Crystal, Space group, System, Functional, Result
tetragonal CuLiBr2, P-4m2, +0.75% (001) biaxial strain, PBE+D3(BJ), unit cell dimension a 4.158 angstrom; c-axis lattice parameter 5.071 angstrom; density ρ 4.362 g/cm³; average nearest-neighbor distance 2.487 angstrom; d_min(Li–first shell) 2.487 angstrom; maximum first-shell bond length around lithium 2.487 angstrom
rhombohedral AuPSSe, R3m, at 3 gigapascals, DFT-PBEsol, "unit cell dimension a 3.518 angstrom; c-axis lattice parameter 22.32 angstrom; density ρ 7.059 g/cm³; average nearest-neighbor distance 2.334 angstrom; ⟨d_NN⟩ (P site, 6-fold coordination) 2.463 angstrom"
hexagonal TaTiSi2, P-6m2, -, DFT-PBEsol, unit cell dimension a 2.907 angstrom; c-axis lattice parameter 8.261 angstrom; density ρ 7.825 g/cm³; average nearest-neighbor distance 2.647 angstrom; d_min(Ti–first shell) 2.633 angstrom; maximum first-shell bond length around titanium 2.908 angstrom
monoclinic Zn5MgS6, Cm, at 6 gigapascals, DFT-PBE, unit cell dimension a 14.01 angstrom; unit-cell parameter b 3.776 angstrom; c-axis lattice parameter 9.015 angstrom; density ρ 3.930 g/cm³; average nearest-neighbor distance 2.305 angstrom; d_min(Mg–first shell) 2.363 angstrom
trigonal HgSiNP, P3m1, +0.75% axial strain in the [11-20] direction, DFT-PBE, unit cell dimension a 3.639 angstrom; c-axis lattice parameter 6.185 angstrom; density ρ 6.375 g/cm³; average nearest-neighbor distance 2.003 angstrom; d_min(N–first shell) 1.678 angstrom; maximum first-shell bond length around nitrogen 1.678 angstrom
Co3Al9Si, P63/mmc, -, DFT-PBE, unit cell dimension a 7.452 angstrom; c-axis lattice parameter 7.468 angstrom
rhombohedral Nb2TaZrN4, R-3m, at 12 gigapascals, DFT-PBEsol, unit cell dimension a 3.089 angstrom; c-axis lattice parameter 30.25 angstrom; density ρ 10.24 g/cm³; average nearest-neighbor distance 2.168 angstrom; d_min(N–first shell) 2.146 angstrom; maximum first-shell bond length around nitrogen 2.219 angstrom
orthorhombic SnAl2Zr, Pmm2, -, DFT-PBE, unit cell dimension a 3.074 angstrom; unit-cell parameter b 5.080 angstrom; c-axis lattice parameter 5.177 angstrom; density ρ 5.421 g/cm³; average nearest-neighbor distance 2.969 angstrom